First-principles data

r2SCAN+rVV10 predicts that Cs2NaSbCl6 double perovskite (Fm-3m, cubic) has a nearest-neighbour bond length d(Sb–Cl) of 2.64 Å, a nearest-neighbour bond length d(Na–Cl) of 2.70 Å and a nearest-neighbour bond length d(Cs–Cl) of 3.77 Å.
r2SCAN gives CeNiH4 (P2_1/m, monoclinic) a nearest-neighbour bond length d(Ni–H) of 1.62 Å and a nearest-neighbour bond length d(Ce–H) of 2.41 Å.
r2SCAN gives La2Co5B4 (C2/m) a B 2p orbital occupancy per atom of 2.7 and an occupied B 2p band centre relative to EF of -4.24 eV.
r2SCAN+rVV10 predicts that C15H11BrO3S (P-1, triclinic) has a CBM effective mass of 5.60 m0.
r2SCAN predicts that Mg15In4Ga (P4/mmm, tetragonal) has a stiffness coefficient c11 of 71.7 GPa, a stiffness coefficient c12 of 31.6 GPa, a stiffness coefficient c13 of 31.2 GPa, a stiffness coefficient c33 of 72.7 GPa, a stiffness coefficient c44 of 26.4 GPa and a stiffness coefficient c66 of 25.3 GPa.
r2SCAN gives LaIrPt (P-6m2, hexagonal) a cell volume per atom of 22.6 Å³ per atom.
r2SCAN+rVV10 predicts that Hg2CrF2 (P4/mbm) has a net magnetic moment μ of 0.00 μB/atom.
r2SCAN gives TiNi10B3 (Fm-3m, cubic) a density of states at the Fermi level of 0.48 per eV per atom.
r2SCAN shifted to the HSE06 gap predicts that Sm3BiO3 (C2/m, monoclinic) has a static index of refraction (electronic only) of 3.05, an optical permittivity ε_opt of 9.32, a refractive index at a wavelength of 589 nm of 3.28, a long-wavelength Δn of 0.749, a refractive-index anisotropy at 589 nm of 0.548 and a direct absorption edge (α = 1 μm⁻¹) of 1.14 eV.
r2SCAN+rVV10 shifted to the HSE06 gap predicts that TlPuCl5 (C2/c, monoclinic) has a static index of refraction (electronic only) of 1.96, an optical permittivity ε_opt of 3.84, a refractive index at a wavelength of 589 nm of 2.06, a long-wavelength Δn of 0.092, a refractive-index anisotropy at 589 nm of 0.121 and a direct absorption edge (α = 1 μm⁻¹) of 2.33 eV.
r2SCAN+rVV10 predicts that K2ReI2Br4 (C2/m, monoclinic) has a K 3p orbital occupancy per atom of 6.0, an occupied K 3p band center relative to the valence band maximum of -12.89 eV, a Re 5d orbital occupancy per atom of 5.3, an occupied Re 5d band center relative to the valence band maximum of -2.67 eV, an I 5p orbital occupancy per atom of 5.4 and an occupied I 5p band center relative to the valence band maximum of -1.53 eV.
r2SCAN gives ZrFe6Ga6 (Immm) a Zr 4d orbital occupancy per atom of 3.2, an occupied Zr 4d band centre relative to EF of -2.39 eV, a Fe 3d orbital occupancy per atom of 6.7, an occupied Fe 3d band centre relative to EF of -2.58 eV, a Ga 4s orbital occupancy per atom of 1.2 and an occupied Ga 4s band centre relative to EF of -6.77 eV.